DFT results

At the PET-OMAD-S (machine-learned potential) level, monoclinic GeSi10Sn (space group Cm) shows a longitudinal speed of sound in a polycrystal of 6.719 km/s, a transverse speed of sound in a polycrystal of 3.783 km/s and an elastic Debye temperature of 452.6 K.
According to PET-OMat-S (machine-learned potential), a (1 0 0)-oriented surface of tetragonal RbMnTe2 (rubidium manganese telluride) (space group I-4m2) (film 6.5 angstroms in thickness) has a surface energy of 0.32 J/m².
According to optB88-vdW, a 2D sheet of rhombohedral GeSb2Se4 (space group R3m) (1-layer) has a cleavage energy of 0.40 J/m².
According to PBEsol, a (11-20)-oriented surface of trigonal Al2AsGaP2 (space group P3m1) (film 3.9 angstroms in thickness) has an ionization energy of 5.75 eV.
According to PBEsol, a (11-20)-oriented surface of hexagonal ordered Ta0.5Nb0.5P (space group P-6m2) (film 8.2 angstroms in thickness) has a mean distance to the nearest neighbour of 2.471 Å, a distance between the film's outermost nuclei of 6.621 Å and a shortest distance between two atoms of 2.441 Å.
According to revPBE+D3(BJ), a 2D sheet of monoclinic ordered Sn0.5Ge0.5Se2 (space group P2/m) (2L) has an electron affinity of 5.69 eV.
At the MACE-MPA-0 (machine-learned potential) level, Si substituting for Ga in GaAl3P2As2 (space group Pm) (1 in 4) shows a substitution energy of 0.85 eV.
At the PET-OMat-S (machine-learned potential) level, the (11-20) surface of CdHgSeTe (space group R3m) (8.9 Å film) shows a surface energy of 0.13 J/m².
According to SevenNet-l3i5 (machine-learned potential), orthorhombic ordered Pb2Hf0.5Zr0.5SnO6 (space group Amm2) has a formation energy of -1.94 eV per atom.
At the PBEsol level, a neutral As vacancy defect in orthorhombic AsGa3Sb2 (space group Imm2) (30-atom supercell, elemental reference states) shows a formation energy of 2.82 eV.
At the HSE06 level, a neutral Al-on-As antisite defect in aluminum arsenide (AlAs) (32-site supercell) (remark: doubtful) shows a net spin moment of the cell of 0.250 μB and a largest spin moment on one atom of 0.019 μB.
At the PBEsol level, a neutral Fe vacancy defect in ε-iron monosilicide (32-site supercell) shows a net spin moment of the cell of 2 μB and a largest spin moment on one atom of 0.544 μB.